Calculated properties

Task: estimate the r2SCAN linear response, Monte Carlo result for quadruple perovskite Fe₄Cu₃TmO₁₂.
Answer: Néel temperature from linear-response theory 617 K

Task: estimate the DFT (r2SCAN) result for BaCa2F6 (C2/c).
Answer: mean atomic volume 15 A^3/atom

Task: estimate the hybrid DFT (HSE06) result for LiBiS$_2$ (No. 166).
Answer: theoretical E$_g$ (direct) 2.02 eV

Task: estimate the DFT (PBE) result for SrLa$_4$As$_2$Te (No. 140).
Answer: magnetic moment 0.2 μ_B/atom

Task: estimate the r2SCANh result for K3Rh (Fm-3m).
Answer: theoretical E$_{gap}$ 0.3 eV

Q: What does DFT (PBE) give for SrCaRh (No. 62)?
A: The magnetic moment is 0.0 μ_B/atom.

Task: estimate the DFT (r2SCAN) result for SnOsSe (No. 31) (ISPIN = 1).
Answer: volumetric mass density 10.90 g cm⁻³ and cohesive energy E$_c$ 4.73 eV/atom

Q: What does r2SCAN+rVV10 give for Na$_2$ZnCl$_4$ (No. 82)?
A: The heat of formation is -1.8 eV/atom.